First-principles data

Calculations on the product complex (PC) for the ligand exchange WBr5(g) + Si2H6(g) → WHBr4(g) + SiH3SiH2Br(g) (doublet) with r2SCAN-D4//ωB97X-D3(BJ) (remark: not checked against measurements; strong spin-orbit coupling is left out) yield a relative enthalpy at 298 K (vs. separated reactants) of -16.6 kJ mol⁻¹. Calculations on a F interstitial defect neighboring an Au substitutional (F_i–Au_Si) in diamond cubic Si (charge -1, spin 1/2, about Cs symmetry, nucleus: Au with 3 Si at 2.34 to 2.43 Å and 1 F at 2.47 Å, part of the defect, 2.43 Å from the atom with the most spin) with DD-PBE0 on HSE06 geometries (remark: sensitive to the k-mesh) yield an integrated spin magnetization in the atom's Voronoi volume of 0.152 electrons. Calculations on the transition state for SiCl3(CH2CH2CH3) + SiH(OSiH3)3 → SiHCl2(CH2CH2CH3) + SiCl(OSiH3)3 in the gas phase (singlet path; second reactant: a molecular model of a hydride; surface modeled: silica) with ωB97X-D3(BJ) yield an imaginary-mode wavenumber (magnitude) of 160 1/cm, a length of the additional Si–Si bond between the two reactants of 2.95 angstrom, a Mayer bond order (MBO) of the additional Si···Si interaction between the reactants of 0.20 and a sum of Hirshfeld charges on the atoms of the first reactant of 0.00 e. Calculations on the reaction AlBr* → Al* + Br* on Mo(110) with harmonic transition-state theory on optB88-vdW//rev-vdW-DF2 (remark: the same calculation in rev-vdW-DF2 missed its lab check on barriers; an earlier saddle may be higher; the saddle is mainly another motion than the bond's breaking) yield a log10 of the rate constant of the forward reaction in s⁻¹ at 200 °C of 11.4, a log10 of the rate constant of the forward reaction in s⁻¹ at 300 °C of 11.5, a log10 of the rate constant of the forward reaction in s⁻¹ at 400 °C of 11.6, a base-10 logarithm of the per-site reverse rate constant in s⁻¹ at 300 °C and unit coverages of 7.7 and a log10 of the probability of reaction per surface impingement from the gas at 300 °C of 0.0. Calculations on the intermediate in the aqueous cleavage of the Si-C bond of Si(OSiH3)3-CH3 (a cluster model of a low-k organosilicate) by F⁻ (3 further explicit waters, etchant at 1 mol/L, associative path; at this point: adduct) with B3LYP-D4/C-PCM yield a distance between the central Si and the leaving C of 1.873 angstrom, a Si-F bond length (entering group) of 1.764 angstrom and an angle between the newly formed bond and the leaving-group bond of 91 deg. Calculations on molybdenum atoms randomly occupying tantalum lattice sites in CTa (Fm-3m) (2.9 per 100 lattice sites, or 6% of the Ta sites) with r2SCAN on PBEsol geometries yield an approximate Ta share of the projected DOS at the Fermi level of 75 %, an approximate C share of the projected DOS at the Fermi level of 15 % and an approximate Mo share of the projected DOS at the Fermi level of 10 %. With LDA, we obtain for tin-alloyed rutile TiO2 containing 5 Sn in place of Ti per 8 formula units (one quasi-random cell, stress-free, space group Imm2, the ideal rutile cell's axes a ≤ b, single domain at 0 K and fixed strain) (remark: the same calculation in r2SCAN+rVV10 missed its lab check; the cell is polar, so this may be a frozen ferroelectric's response; undoped rutile TiO2 comes out much too soft) a lowest principal value of the static dielectric constant κ of 24.5, an intermediate principal static dielectric constant of 25.3 and a highest principal value of the static permittivity tensor of 63.8. Calculations on the reaction NiCp(NO)* → Ni(Cp)* + NO* on Ni/Si-terminated NiSi(010) (axes b < a < c) with optB88-vdW//rev-vdW-DF2 (remark: this method puts whole depositions too far uphill) yield a surface reaction energy ΔE, each adsorbate in its own cell of -0.61 eV.